[DFT-HSE06] PbHg4Se2Te3 (space group I-4m2, tetragonal): mean electron mass = 0.11 electron masses
[DFT-HSE06] KCdCl2Br (space group P4/mmm, tetragonal): calculated band gap = 2.7 eV